Calculated properties

At the GGA-PBEsol level, Ag$_{2}$Al$_{5}$ [R-3m] shows a density of states N(E) averaged over approximately E$_{F}$ ± 0.4 eV of 0.329 states/eV per atom.